Calculated properties

Formula & System & Method & Remark & Result \\
\hline
interstitial O near the interface of Al2O3 on Ge(001) & 1.5 Å into the Ge from interface 2, the lower (001) face of Ge against Al2O3, bonded to 2 Ge at charge 0, bonded to 1 Al + 2 Ge at charge -2 & HSE & one site in one model; this method missed its lab check & Fermi contact coupling of 73Ge at the atom carrying the most spin, charge state -1 -305.5 MHz \\
Ge dangling bond (backed by two O and one Ge) with B in place of the Ge near the interface of GeO2 on Ge(001) (model 2) & distance from interface 1 into the amorphous GeO2: 1.2 Å & HSE & one site in one model; this method missed its lab check & Fermi contact coupling of 73Ge at the atom carrying the most spin, charge state +1 -141.2 MHz \\
regular Si-Si bond with added OH near the interface of SiO2 on Si0.75Ge0.25(001) strained to Si & at a depth of 1.6 Å in the Si0.75Ge0.25 from interface 1 & HSE & one site in one model; its depth differs with its charge; this method missed its lab check & Fermi contact coupling of 73Ge at the atom carrying the most spin, charge state 0 -141.1 MHz \\